First-principles data

Task: estimate the r2SCAN result for Ga<sub>5</sub>As<sub>3</sub>S<sub>3</sub> (Pmm2) (T = 300 K).
Answer: median phonon group velocity (heat-carrying modes, minimum-κ direction) 1.4 km s⁻¹ and median lifetime of the phonons responsible for heat conduction along the hardest heat-flow direction 65 ps